{"formula": "hexagonal DyAl₃", "sg": "P6₃/mmc", "xc": "r2SCAN meta-GGA", "λep": 0.23, "Σλ_ν/λ for the three lowest phonon branches (ν = 1–3) [%]": 11, "superconducting critical temperature Tc in the absence of 4f moments [K]": 0.00, "superconducting critical temperature Tc in anisotropic theory with 4f magnetism ignored [K]": 0.00, "phonon-enhanced Sommerfeld coefficient [mJ/(K² mol of formula units)]": 2.7, "density of states at the Fermi level for both spins [per eV per atom]": 0.23}
{"formula": "trigonal TiTaN", "sg": "P3m1", "xc": "r2SCAN meta-GGA", "λep": 0.21, "Σλ_ν/λ for the three lowest phonon branches (ν = 1–3) [%]": 44, "superconducting critical temperature Tc [K]": 0.00, "anisotropic Tc [K]": 0.00, "phonon-enhanced Sommerfeld coefficient [mJ/(K² mol of formula units)]": 2.1, "density of states at the Fermi level for both spins [per eV per atom]": 0.25}
{"formula": "tetragonal Hf₂Al", "sg": "I4/mcm", "xc": "PBEsol+SOC", "λep": 0.55, "Σλ_ν/λ for the three lowest phonon branches (ν = 1–3) [%]": 41, "superconducting critical temperature Tc [K]": 1.3, "anisotropic Tc [K]": 1.4, "McMillan Tc [K]": 1.4, "Allen–Dynes Tc [K]": 1.5}
{"formula": "LaGe", "sg": "Cmcm", "xc": "r2SCAN meta-GGA", "λep": 0.48, "Σλ_ν/λ for the three lowest phonon branches (ν = 1–3) [%]": 20, "superconducting critical temperature Tc [K]": 0.75, "anisotropic Tc [K]": 0.87, "McMillan Tc [K]": 0.85, "Allen–Dynes Tc [K]": 0.87}